| Compound | Space group | Theory | VB spin splitting [meV] | SOC-induced conduction-band spin splitting [meV] | Conduction-band spin-splitting constant α [eV Å] |
|---|---|---|---|---|---|
| C26H29HgNO3 | P1 | r²SCAN+SOC | 0.00 | 0.00 | 0.06 |